According to PBE, MgZnIn₄S₈ (F4̄3m) has a transverse speed of sound in a polycrystal of 2.465 km/s and an elastic Debye temperature of 290.9 K. At the LDA level, AlInGa2O6 (R3) shows a transverse speed of sound in a polycrystal of 3.956 km/s and an elastic Debye temperature of 612.8 K.